Calculated properties

HfS2Se2Sn, two-dimensional crystal / DFT (PBE) / electron work function: 6.15 eV
Sn2CrWTe6, sheet, on the lattice of Ge2CrWTe6 / DFT (PBEsol) / electron work function: 4.45 eV
PbGeSe2Te, sheet, on the lattice of PbSnSe2Te / r2SCAN meta-GGA (remark: doubtful) / electron work function: 5.98 eV
SSeTe6Ti4, two-dimensional crystal / DFT-LDA / electron work function: 5.13 eV
VWS2Se2, sheet, on the lattice of NbWS2Se2 / DFT (PBEsol) (remark: doubtful) / electron work function: 5.46 eV
Fe2S2Se, sheet / DFT (PBE) (remark: not the ground state) / electron work function: 5.09 eV
HfNbSe6Zr, two-dimensional crystal, +0.75% in-plane biaxial strain / revPBE / electron work function: 5.04 eV
AlSe4V, two-dimensional crystal / DFT (PBE) / electron work function: 5.41 eV
NbTe2, two-dimensional crystal, +2.4% in-plane biaxial strain / rSCAN / electron work function: 5.30 eV
ReSSe, sheet / PBE+SOC (remark: doubtful) / electron work function: 4.29 eV
BrSbTa, two-dimensional crystal / rVV10 (remark: doubtful) / electron work function: 3.36 eV
NbZrS2Te2, sheet, -2.4% biaxial strain in its plane / DFT-LDA / electron work function: 4.92 eV
IrO2, sheet / DFT (PBEsol) / electron work function: 6.28 eV
NbSSe, two-dimensional crystal, -0.75% in-plane biaxial strain / r2SCAN meta-GGA (remark: doubtful) / electron work function: 5.76 eV
NbS2Se2W, two-dimensional crystal, +1.5% in-plane biaxial strain / DFT-LDA (remark: doubtful) / electron work function: 6.06 eV
SeTeZr, two-dimensional crystal, uniaxial strain of -2% in the sheet plane, transverse to the shortest primitive vector / WC (remark: doubtful) / electron work function: 4.85 eV